With r2SCAN, we obtain for Y3O4Br (space group Cmcm) (at 600 K) a cubic anharmonic force as a percentage of the harmonic force at classical thermal displacements of 21, a four-phonon percentage of the total scattering rate of heat-carrying phonons of 15 and a 100 × κC/(κP + κC) of 12.
Calculations on rhombohedral PdGeF6 (space group R-3) (at 300 K) with r2SCAN yield a cubic anharmonic force as a percentage of the harmonic force at classical thermal displacements of 18, a four-phonon percentage of the total scattering rate of heat-carrying phonons of 15 and a 100 × κC/(κP + κC) of 3.
With r2SCAN, we obtain for cubic Mg6SiO8 (space group Fm-3m) (at 300 K) a cubic anharmonic force as a percentage of the harmonic force at classical thermal displacements of 12, a four-phonon percentage of the total scattering rate of heat-carrying phonons of 3 and a 100 × κC/(κP + κC) of 4.
With r2SCAN, we obtain for SiC (space group P3m1) (at 300 K) a cubic anharmonic force as a percentage of the harmonic force at classical thermal displacements of 10, a four-phonon percentage of the total scattering rate of heat-carrying phonons of 1 and a 100 × κC/(κP + κC) of 0.00.
With r²SCAN+rVV10, we obtain for orthorhombic K2PdSe2 (space group Immm) (at 300 K) a cubic anharmonic force as a percentage of the harmonic force at classical thermal displacements of 22, a four-phonon percentage of the total scattering rate of heat-carrying phonons of 11 and a 100 × κC/(κP + κC) of 3.
Calculations on monoclinic Ag3P11 (space group Cm) (at 600 K) with r2SCAN yield a cubic anharmonic force as a percentage of the harmonic force at classical thermal displacements of 25, a four-phonon percentage of the total scattering rate of heat-carrying phonons of 14 and a 100 × κC/(κP + κC) of 18.
Calculations on MnFeGe (space group P-3m1) (at 600 K) with r2SCAN yield a cubic anharmonic force as a percentage of the harmonic force at classical thermal displacements of 25, a four-phonon percentage of the total scattering rate of heat-carrying phonons of 21 and a 100 × κC/(κP + κC) of 22.
With r²SCAN+rVV10, we obtain for hexagonal CmHBr2 (space group P6_3/mmc) (at 600 K) a cubic anharmonic force as a percentage of the harmonic force at classical thermal displacements of 25, a four-phonon percentage of the total scattering rate of heat-carrying phonons of 11 and a 100 × κC/(κP + κC) of 2.